Simulation summary

compound  space group  method  result
SrZnF4  I41/a  HSE06  magnetization M 0.00 μ_B/atom
GaPtTm  Pnma  r²SCAN  density ρ 12.80 g/cm3; energy relative to competing phases -71 meV per atom; density of states at the Fermi level 0.45 per eV per atom
K7PSr2  P-3m1  r²SCAN  E_f -0.30 eV/atom
Cd2Pt4Si  P4/mmm  r²SCAN  electron-phonon resistivity at 300 K 6.1 μΩ-cm
Y4C4I3Br  Cm  r2SCAN+rVV10  density ρ 5.03 g/cm3; energy relative to competing phases 4 meV per atom; cohesive energy E_c 5.62 eV/atom; density of states at the Fermi level 0.33 per eV per atom
LiPdH3  Pm-3m  r²SCAN  cell volume per atom 8.4 Å3/atom
WP2H  R-3m  r2SCAN+rVV10  magnetization M 0.00 μ_B/atom
Bi4Hg3Li2Pb  Pmmm  r2SCAN+rVV10  cell volume per atom 26.2 Å3/atom
InLi2Tl  Fm-3m  r²SCAN  density ρ 6.98 g/cm3; energy relative to competing phases 21 meV per atom; cohesive energy E_c 2.20 eV/atom; density of states at the Fermi level 0.30 per eV per atom
Er2In3O9Tl  P63cm  r²SCAN  bulk modulus K 157 GPa
SrLuTcH6  F-43m  r²SCAN  magnetization M 0.00 μ_B/atom
Sr2CoH6  Fm-3m  r²SCAN  density ρ 3.94 g/cm3; cohesive energy E_c 3.05 eV/atom; density of states at the Fermi level 0.11 per eV per atom